r²SCAN predicts that Zn2In2Sn [P2/m] has a cell volume per atom of 22.5 A^3/atom. r2SCAN+rVV10 predicts that Cs2Hg3S4 [Ibam] has an elastic shear modulus of 12.7 GPa, a Young's modulus of 33.0 GPa, a Poisson's ratio (μ) of 0.30, a ρ of 6.33 g/cm³, a bulk modulus (K) of 27.9 GPa and an AU of 0.35. r²SCAN gives Ba3Pt2Sn4 [C2/m] a mean Ba Bader volume of 29.2 Å3, a mean Pt Bader volume of 31.1 Å3 and a mean Sn Bader volume of 32.1 Å3. r²SCAN gives NbMoFe4 [F-43m] a L* (CIELAB colour) of 82, a colour parameter a* of 0.00, a CIE 1976 b* coordinate of 1 and a C* of 1.